Computed values

With r2SCAN meta-GGA, we obtain for cubic calcium titanium oxide (Pm-3m, No. 221) (remark: without LO-TO splitting) a highest optical phonon frequency at Γ of 589 cm^-1.

Calculations on trigonal CdZnSe2 (cadmium zinc selenide) (P3m1, No. 156) with PET-OMAD-S (machine-learned potential) (remark: without LO-TO splitting) yield a highest optical phonon frequency at Γ of 208 cm^-1.

Calculations on alpha-zirconium (P6_3/mmc, No. 194) with DFT (PBE) (remark: without LO-TO splitting) yield a highest optical phonon frequency at Γ of 150 cm^-1.

With PET-OMat-S (machine-learned potential), we obtain for TaAl (P4/mmm) (+2% uniaxial strain along [001], other dimensions held) (remark: without LO-TO splitting) a highest optical phonon frequency at Γ of 268 cm^-1.

Calculations on orthorhombic ZrFeH2 (zirconium iron hydride) (Cmmm, No. 65) with MACE-MPA-0 (machine-learned potential) (remark: without LO-TO splitting) yield a highest optical phonon frequency at Γ of 1414 cm^-1.

Calculations on rhombohedral Al5 As4 Sb1 (R3m, No. 160) with MACE-MPA-0+D3(BJ) (machine-learned potential) (remark: without LO-TO splitting) yield a highest optical phonon frequency at Γ of 375 cm^-1.

With MACE-MPA-0 (machine-learned potential), we obtain for orthorhombic Mg2Zn3O5 (magnesium zinc oxide) (Imm2, No. 44) (remark: without LO-TO splitting) a highest optical phonon frequency at Γ of 550 cm^-1.

Calculations on cubic BaCaTi2O6 (barium calcium titanium oxide) (Fm-3m, No. 225) ((110) in-plane biaxial strain of +2%) with PET-OMAD-S (machine-learned potential) (remark: without LO-TO splitting) yield a highest optical phonon frequency at Γ of 768 cm^-1.

With DFT (PBEsol), we obtain for orthorhombic Ge3 Si5 (Amm2, No. 38) ((001) in-plane biaxial strain of +1.5%) (remark: without LO-TO splitting) a highest optical phonon frequency at Γ of 469 cm^-1.

With Stillinger-Weber (force field), we obtain for a freestanding sheet of tungsten disulphide (WS2) (+0.5% in-plane uniaxial strain perpendicular to the shortest lattice vector) (remark: without LO-TO splitting) a highest optical phonon frequency at Γ of 486 cm^-1.

Calculations on orthorhombic Ge1 O4 Si1 (Cmmm, No. 65) ((100) in-plane biaxial strain of -1%) with DFT (PBEsol) (remark: without LO-TO splitting) yield a highest optical phonon frequency at Γ of 894 cm^-1.

Calculations on orthorhombic Ge1 Si7 (Cmm2, No. 35) (under an applied pressure of 4.5 GPa) with Tersoff (force field) (remark: without LO-TO splitting) yield a highest optical phonon frequency at Γ of 608 cm^-1.